Task: estimate the r2SCAN+rVV10 result for the etch step (*O)3Si(OCH3) + HF(g) + H2O(g) → (*O)2SiF(OCH3) + *OH + H2O(g) (HF breaking the Si-O back bond, with H2O as the proton's relay) on low-cristobalite SiO2(101) carrying 4.9 single silanol (≡Si–OH) sites per nm² (cell area 1.63 nm²) (remark: not checked against measurements; a better way to the gas may need less; the product is barely a minimum).
Answer: desorption energy of the gaseous product 0.59 eV